| Formula | Space group | System | Method | Remark | Result |
|---|---|---|---|---|---|
| CrFeCo2 | I-4m2 | neutral Cr-on-Fe antisite, 32-atom cell | DFT-PBEsol | doubtful | density of states within about 0.4 eV of the Fermi level 1.272 states/eV per atom; spin polarisation near the Fermi level -14.47 %; net spin moment of the cell 14.53 μB; largest spin moment on one atom 1.893 μB |
| Zr₂Ni₂GaSb | Fdd2, No. 43 | substitutional vanadium on the Zr site, 1 in every 8 substituted | DFT (r2SCAN) | - | lattice constant a 8.452 Å; lattice constant b 8.423 Å; lattice constant c 11.91 Å; mean distance from the doped site to its 10 nearest neighbours 2.754 Å; change in volume per atom -1.875 % |
| Pt₅Ag₇ | Pm, No. 6 | neutral vacant Pt site (site 1 of 5), 36-atom simulation cell, Ag-rich chemical potentials | r²SCAN+SOC | doubtful: it includes the strain energy of another functional's geometry | formation energy 1.39 eV |
| Sr₂PdZnAl₆ | R-3, No. 148 | substitutional Pb on the Al site, 1 in every 24 substituted | DFT (r2SCAN) | - | density of states within about 0.4 eV of the Fermi level 0.284 states/eV per atom |
| KTlCl₄ | I4₁/a, No. 88 | (001)-oriented surface, slab thickness = 7.5 Å | DFT (r2SCAN) | - | electron affinity 4.89 eV |
| ordered KTe₀.₅S₁.₅ | P2₁/c, No. 14 | - | DFT (LDA) | - | calculated widest gap near the Fermi level 2.195 eV; calculated gap between filled and empty levels 2.195 eV |
| CaMg₅As₄ | P-3m1, No. 164 | (11-20)-oriented surface, slab thickness = 4.3 Å | r²SCAN+D4 | - | ionization energy 4.64 eV |
| Rh₂PtSn | P4/mmm, No. 123 | neutral vacant Sn site, 32-site supercell, all Δμ = 0 relative to the elemental phases | rev-vdW-DF2 | doubtful: it includes the strain energy of another functional's geometry | formation energy 2.51 eV |
| Au₂Ag₃ | Fdd2, No. 43 | (100)-oriented surface, slab thickness = 9.7 Å | MS-PBEl | - | calculated band gap 0.00 eV |
| Mg₂WRh₃ | P4/mmm, No. 123 | substitutional Pb on the Mg site, 1 in every 8 substituted | DFT-PBEsol | - | substitution energy 0.42 eV |
| KZn₄P₃ | R-3m, No. 166 | substitutional Cu on the Zn site (4-fold site), 1 in every 16 substituted | PET-OMat-S (machine-learned potential) | - | substitution energy 0.25 eV |
| SrLaGe₄ | I-4m2, No. 119 | (100)-oriented surface, slab thickness = 11.2 Å | DFT-PBEsol | - | surface energy 0.87 J/m² |
| ordered Sn₀.₁₂₅Ge₀.₆₂₅Si₀.₂₅ | I-4, No. 82 | substitutional In on the Sn site, 12.5% In doping | GFN1-xTB (tight binding) | - | calculated gap between filled and empty levels 0.000 eV |
| Be₄FeSi | F-43m, No. 216 | substitutional Mn on the Fe site, 1 in every 8 substituted | hybrid DFT (HSE06) | - | substitution energy 1.32 eV |
| LiMgRh₂Zn₂ | P1, No. 1 | - | DFT (r2SCAN) | - | formation energy -0.36 eV per atom |
| NaLi2Au3C6 | R32 | - | DFT-PBEsol | - | static dielectric constant 8.0 |